1. amorphous SiO₂ film surface with an areal OH density of 4.1/nm², reaction O-[C3H9Si]* + AlMe2(OiPr) → O-AlMe(OiPr)* + [C3H9Si]Me (AlMe2(OiPr) = isopropoxodimethylaluminium) at a full inhibitor layer of (dimethylamino)trimethylsilane (bound by SiMe3(NMe2) + H* → SiC3H9* + C2H7N; 2.8 per nm²), A = 1.45 nm², P = 10 Pa: transition-state theory on HSE06-D3(BJ)//r2SCAN+rVV10 (remark: not checked against measurements; one patch of a glass that a learned potential made; the slab has a lower form; with estimated vibrations) log10 of the rate constant of the reaction from the adsorbed state in s⁻¹ (250 °C) -7.4
2. amorphous HfO₂ film surface with an areal OH density of 6.7/nm², reaction O-[C3H9Si]* + Hf(NMe2)4 → O-Hf(NMe2)3* + [C3H9Si]NMe2 (Hf(NMe2)4 = tetrakis(dimethylamido)hafnium) at a full inhibitor layer of hexamethyldisilazane (bound by SiMe3(NHSiMe3) + H* → SiC3H9* + SiC3H11N; 2.5 per nm²), less one molecule per cell,, A = 1.19 nm², P = 10 Pa: transition-state theory on optB88-vdW//r2SCAN+rVV10 (remark: not checked against measurements; from a constrained structure, not a true saddle; one patch of a glass that a learned potential made; other bonds change too; with estimated vibrations) log10 of the rate constant of the reaction from the adsorbed state in s⁻¹ (250 °C) -2.5
3. amorphous Si₃N₄ surface with 4.3 NH₂ nm⁻² and 4.3 NH nm⁻², reaction [C2H2N3]* + HfCp(NMe2)3 → NMe2* + [C2H2N3]Hf(C5H5)(NMe2)2 (HfCp(NMe2)3 = (cyclopentadienyl)tris(dimethylamido)hafnium) at a full inhibitor layer of 1,2,4-triazole (bound by triazole + NH2* → C2H2N3* + NH3; 3.4 per nm²), less one molecule per cell,, A = 1.16 nm², P = 10 Pa: transition-state theory on HSE06-D3(BJ)//r2SCAN+rVV10 (remark: not checked against measurements; a lower path may exist; its edge-sharing tetrahedra may be unusually reactive; one patch of a glass that a learned potential made; the slab has a lower form; with estimated vibrations) log10 of the rate constant of the reaction from the adsorbed state in s⁻¹ (250 °C) -14.3
4. amorphous Al₂O₃ film surface with an areal OH density of 7.2/nm², reaction [C4H10Si]H* + MoCl5 → [C4H10Si]MoCl4* + HCl at a full inhibitor layer of butylsilane (bound by SiH3(nBu) + H* → SiC4H11* + H2; 2.7 per nm²), less one molecule per cell,, A = 1.11 nm², P = 10 Pa: transition-state theory on rev-vdW-DF2//r2SCAN+rVV10 (remark: not checked against measurements; one patch of a glass that a learned potential made; the slab has a lower form; with estimated vibrations) log10 of the rate constant of the reaction from the adsorbed state in s⁻¹ (400 °C) 5.0
5. bare W(110), reaction HfCp(OMe)3 → Hf(C5H5)(OMe)2* + OMe* (HfCp(OMe)3 = (cyclopentadienyl)trimethoxohafnium) at a full inhibitor layer of acetic acid (bound by AcOH → C2H3O2* + ½ H2; 7.4 per nm²), 1.48 nm² cell, gas at 10 Pa: transition-state theory on optB88-vdW//r2SCAN+rVV10 (remark: not checked against measurements; from a constrained structure, not a true saddle; with estimated vibrations) log10 of the rate constant of the reaction from the adsorbed state in s⁻¹ (250 °C) -59.5
6. pristine Ru(0001), reaction [C6H6N]* + Ru(cymene)(chd) → [C6H6N]Ru(cymene)* + chd (Ru(cymene)(chd) = (1,3-cyclohexadiene)(p-cymene)ruthenium) at a full inhibitor layer of aniline (bound by aniline → C6H6N* + ½ H2; 1.9 per nm²), less one molecule per cell,, A = 1.57 nm², P = 10 Pa: transition-state theory on optB88-vdW//r2SCAN+rVV10 (remark: not checked against measurements; crowded by its periodic images; from a constrained structure, not a true saddle; with estimated vibrations) log10 of the rate constant of the reaction from the adsorbed state in s⁻¹ (250 °C) -0.2